Ga-for-Si substitution at the rough interface of SiO2 with (001)-oriented Si, sheet concentration of 1.69×10¹⁴ atoms/cm² by r²SCAN (remark: includes band bending; an idealized interface; this method failed its lab check) => dopant-induced potential step at the SiO2/Si interface (positive when SiO2 bands rise relative to Si) 0.29 eV
B occupying the Si site at the SiO2/Si(111) boundary, graded model, sheet concentration of 0.49×10¹⁴ atoms/cm² by r²SCAN (remark: a nearly equal site gives another shift; includes band bending; an idealized interface; this method failed its lab check) => dopant-induced potential step at the SiO2/Si interface (positive when SiO2 bands rise relative to Si) 0.20 eV
P in place of Si at the interface of SiO2 on Si(001), rough model, 1.69×10¹⁴ per cm² by r²SCAN (remark: another sort of site lies lower; a nearly equal site gives another shift; includes band bending; an idealized interface; this method failed its lab check) => dopant-induced potential step at the SiO2/Si interface (positive when SiO2 bands rise relative to Si) -0.66 eV
substitutional B on the Ge site at the GeO2/Ge(111) interface, sheet concentration of 1.79×10¹⁴ atoms/cm² by HSE (remark: includes band bending; an idealized interface; this method failed its lab check) => dopant-induced potential step at the GeO2/Ge interface (positive when GeO2 bands rise relative to Ge) 0.25 eV
SiO2/Si(001) interface with La substituted for Si, modeled with a dimer, sheet concentration of 1.69×10¹⁴ atoms/cm² by r²SCAN (remark: includes band bending; a lone dopant may differ; an idealized interface; this method failed its lab check) => dopant-induced potential step at the SiO2/Si interface (positive when SiO2 bands rise relative to Si) -0.77 eV
As occupying the Si site at the SiO2/Si(111) boundary, graded model, sheet concentration of 0.65×10¹⁴ atoms/cm² by r²SCAN (remark: a nearly equal site gives another shift; includes band bending; an idealized interface; this method failed its lab check) => dopant-induced potential step at the SiO2/Si interface (positive when SiO2 bands rise relative to Si) -0.48 eV
interstitial Na at the SiO2/Si0.75Ge0.25(001) interface, sheet concentration of 0.83×10¹⁴ atoms/cm² by r²SCAN (remark: includes band bending; an idealized interface; this method failed its lab check) => ΔV_dopant (electron energy, SiO2 − Si0.75Ge0.25) -1.41 eV
Sb occupying the Si site at the SiO2/Si(111) boundary, graded model, sheet concentration of 1.95×10¹⁴ atoms/cm² by r²SCAN (remark: a nearly equal site gives another shift; includes band bending; an idealized interface; this method failed its lab check) => dopant-induced potential step at the SiO2/Si interface (positive when SiO2 bands rise relative to Si) -0.75 eV